| Crystal | Space group | Functional | net spin moment [μB per atom] |
|---|---|---|---|
| Cs7Np3O6Cl12 | I-43d | r2SCAN+U | 0.14 |